Simulation summary

HSEsol run on LuNb2Al4 [I4/mmm, #139] finished: calculated E_gap = 0.0 eV
vdW-DF-cx run on RuPtAg2Al4 [P4mm, #99] finished: calculated E_gap = 0.0 eV